First-principles data

- t-HfO$_2$(100)/InP(110) interface: r²SCAN+rVV10 ideal work of separation (W$_{sep}$) 0.74 J m-2, minimum interfacial distance 2.07 Å, interfacial dipole -1.57 eV
- interface between Mo$_3$Si and Si(111), with interfacial Pt: r²SCAN with HSE06 band edges (remark: this method failed its lab check) n-SBH 0.61 eV, p-SBH 0.51 eV
- Pbam Y4C5(010) on P42/nmc HgI2(001): r²SCAN+rVV10 minimum interfacial distance 2.97 Å, interfacial dipole -1.31 eV
- I4/mcm Ta2Ni(211) on Cmc21 Cs2S3(110): r²SCAN+rVV10 (remark: this method failed a lab check: work of separation) ideal work of separation (W$_{sep}$) 2.64 J m-2
- interface between Cr$_3$Si and Si(001), with interfacial Ag: DFT-r2SCAN interfacial energy σ 1.82 J m-2
- β-Ga$_{1.75}$Al$_{0.25}$O$_3$/β-Ga$_2$O$_3$ heterostructure grown on β-Al$_{0.75}$Ga$_{1.25}$O$_3$($\bar{2}$01): a dielectric-dependent hybrid+SOC (remark: this method failed a lab check: barrier for holes) VBO (β-Ga1.75Al0.25O3 relative to β-Ga2O3) -0.034 eV
- cubic NbN(100)/TaO$_2$(110) interface: r²SCAN+rVV10 ideal work of separation (W$_{sep}$) 1.71 J m-2, minimum interfacial distance 2.03 Å
- Pd$_3$Te$_2$(010)/Sb$_2$S$_3$(101) interface: r²SCAN+rVV10 minimum interfacial distance 2.45 Å, interfacial dipole -0.53 eV
- C2/m Ga2O3(100) on P42/mnm SnO2(101): r²SCAN+rVV10 ideal work of adhesion 1.56 J m-2, minimum distance across the interface 1.87 Å, interfacial dipole -0.57 eV
- CoSi(100)/GaAs(110) interface: r²SCAN+rVV10 minimum interfacial distance 2.28 Å, interfacial dipole -0.07 eV
- HfSiO$_4$(100)/TiAl(001) interface: r²SCAN+rVV10 (remark: an idealized interface; this method failed its lab check) clamped-ion interfacial 1/C -2.2 m²/F, frozen-ion interfacial contribution to the equivalent oxide thickness -0.8 Å
- film of a-AlLaO$_3$ on Si(001): r²SCAN with hybrid band edges (remark: a learned potential made the glass; this method failed its lab check) VBO (Si relative to AlLaO$_3$) 2.94 eV, barrier from the valence band of Si to the conduction band of AlLaO$_3$ 3.06 eV [experimental value: the interface of Si with LaAlO3: valence band offset 3.1 eV (Si's edge is the higher, film)]